DFT results

| Formula | Space group | Theory | Shear modulus [GPa] | Young's modulus [GPa] | observed |
|---|---|---|---|---|---|
| phase II sodium sulphate | - | r2SCAN+rVV10 | 27 | 68 | Na2SO4 (thenardite, Fddd): shear modulus 22.3 GPa (single crystal, 298 K, isotropic aggregate value) |
| Nb2OsH2 | I4/mmm, No. 139 | r²SCAN | 84 | 226 | - |
| Pt2MnSi | Cmcm, No. 63 | r²SCAN | 65 | 174 | - |
| ordered ScSe0.5S0.5 | P4/mmm, No. 123 | r²SCAN | 52 | 132 | - |
| CaMgSn2As4 | I-4, No. 82 | r2SCAN+rVV10 | 14 | 37 | - |
| Al2BiAs | I-42d, No. 122 | r2SCAN+rVV10 | 34 | 86 | - |
| MgSn2O3 | Pnma | r²SCAN | 34 | 84 | - |
| AgCrF6 | P-1, No. 2 | r²SCAN | 16 | 42 | - |
| MnPt2Se6 | C2/m, No. 12 | r²SCAN | 27 | 71 | - |
| CoIn4 | Im-3m, No. 229 | r2SCAN+rVV10 | 33 | 86 | - |
| Mn5As4 | Cmc21, No. 36 | r²SCAN | 36 | 93 | - |
| CdIn4P4Se | I-4, No. 82 | r2SCAN+rVV10 | 28 | 73 | - |
| Sc2SiS | R-3m, No. 166 | r²SCAN | 48 | 122 | - |
| Cd2Ga2O5 | R3m, No. 160 | r²SCAN | 22 | 64 | - |
| AgHg2AlTe4 | I-4, No. 82 | r²SCAN | 15 | 41 | - |
| TaV2C | I4/mmm | r²SCAN | 142 | 359 | - |
| Rh2Sn3S3 | R-3, No. 148 | r2SCAN+rVV10 | 60 | 152 | - |
| Sr3Zn4Al2 | C2/m, No. 12 | GGA-PBEsol | 21 | 54 | - |
| LaAgF4 | P4/mmm, No. 123 | r²SCAN | 24 | 65 | - |
| Ca2Si5N8 | Cc | r²SCAN | 97 | 246 | - |
| Y3Sn | Pm-3m, No. 221 | GGA-PBEsol | 30 | 76 | - |
| Sc2Pt | Pnma, No. 62 | r²SCAN | 29 | 78 | - |
| Ta3AlC2 MAX phase | - | r²SCAN | 170 | 412 | - |
| CaZrGeO5 | P-1, No. 2 | r²SCAN | 59 | 150 | - |